Calculated properties

* Al₂CoSi₂ (C2/m, No. 12), (010) surface, 3.7 Å thick film: vdW-DF3-opt1 work function φ 4.71 eV
* Au₂NiMg₄ (R3̄m, No. 166), (101̄0) surface, 5.2 Å thick film: HSEsol work function φ 3.75 eV